DFT results

compound; space group; theory; remark; mixing enthalpy with respect to R3̄m NaRhSe₂ and R3̄m NaInSe₂ [meV/atom]
Na4InRh3Se8; R-3m; rev-vdW-DF2; doubtful: it includes the strain energy of another functional's geometry; 13.65
RhInNa₂Se₄; #10; PET-OMat-S (machine-learned potential); -; 16.34